Computed values

Within revPBE, iron replacing gallium (FeGa) (site 1 of 5) in Ga5AlPAs5 (space group No. 6) (1 in every 10 substituted) (remark: doubtful: the moment doesn't fit the electron count, so bands are partly filled on this k-mesh) is found to have a net spin magnetic moment per cell of 3.148 Bohr magnetons and a maximum local spin moment of 2.651 Bohr magnetons.
Within DFT (PBEsol), the (001) surface of scheelite zirconium germanate (slab thickness = 10.5 Å) is found to have an E_surf of 1.1 J m-2.
Within DFT (r2SCAN), the (10-11) surface of GST124 (space group No. 166) (slab thickness = 11.0 Å) is found to have an E_surf of 0.2 J m-2.
Within DFT (LDA), Al4Te2SeS (space group No. 156) is found to have a computed largest spacing between adjacent energy levels near the Fermi level of 0.791 eV and a computed HOMO-LUMO gap of 0.791 eV.